Computed values

HfVN<sub>2</sub> [P4/mmm, #123] / r²SCAN / DOS near E<sub>F</sub> (about ±0.2 eV) 0.346 states/eV per atom / average v<sub>F</sub> 4.962 10⁵ m/s